Simulation summary

Compound	Space group	System	Theory	Remark	Result
MgPt2In	I4/mmm	-	HISS	-	calculated electronic band gap 0.0 eV
VAl2Cl8	C2/c	-	r2SCAN+D3(BJ)	-	lattice constant a 16.90 Å; unit-cell edge length b 7.556 Å; cell parameter along the c axis 11.61 Å
trigonal AuNiBi2	P-3m1	(10-10)-oriented surface, film 11.3 angstroms in thickness	r2SCAN	-	calculated electronic band gap 0.0 eV
Mg2AlNb6C3	Cm	-	PBEsol	doubtful: it relaxed to a cell whose proportions differ from the given one's by over 8%	speed of sound (longitudinal, polycrystalline) 6.728 km/s; S-wave velocity of the polycrystalline material 3.984 km/s; θ_D from elastic constants 530.7 K
CdAs2	P41212	(001) surface, 15.4 Å film	HISS	-	E_vac − E_CBM 3.1 eV
rhombohedral In2Al2P3Sb	R3m	Te_{Sb} center, sublattice concentration 1/4	r2SCAN	-	energy of substitution 0.1 eV
GeSiS3	P21/c	-	rVV10	-	average volume per atom 23 Å³ per atom
tetragonal AgSn	I4/m	(100)-oriented surface, film 10.6 angstroms in thickness	LDA	doubtful: it includes the strain energy of another functional's geometry	surface energy γ 0.8 J/m²
trigonal HfV2B6	P-31m	C_{B} center, sublattice concentration 1/18	TM	-	DOS within ~0.4 eV of E_F 0.458 states/eV per atom
Ca6SiGeO2	Fm-3m	-	r2SCAN	-	K_0 65 GPa
monoclinic NbW3S3Se5	Cm	neutral V_{W} center (site 1 of 3), 24-atom supercell, referenced to the pure elements	rMS-RPBEl	doubtful: it includes the strain energy of another functional's geometry	ΔE_f 4.9 eV
cubic NbCo2Cu	Fm-3m	(110)-oriented surface, film 4.1 angstroms in thickness	r2SCAN	-	DOS within ~0.2 eV of E_F 0.990 states/eV per atom